Formula  Case  Theory  Remark  Result
pseudomorphic Ta on clean TiN(100)  -  r2SCAN+rVV10  -  biaxial misfit strain (positive if stretched) (against its own bcc (100)) -9.3 %; biaxial misfit strain (positive if stretched) (against fcc (100) at the same volume per atom) 1.8 %
vacancy-compensated Be-doped Pca2₁ HfO2, Be on 9.38% of cation sites and vacancies on 4.69% of O sites  stress-free, one quasi-random Hf29Be3O61 cell, single domain, axis 1 the long one and 3 along the polarization as counted from fluorite  DFT (LDA)  not checked against measurements; the polar phase is strongly distorted; a more distorted form of the stress-free polar phase is lower  piezoelectric constant d33 -1.6 pm/V; piezoelectric constant d31 0.6 pm/V; piezoelectric constant d32 -1.6 pm/V; piezoelectric constant d15 2.2 pm/V; piezoelectric constant d24 10.9 pm/V; piezoelectric constant d33,f of a clamped film (along c) -1.98 pm/V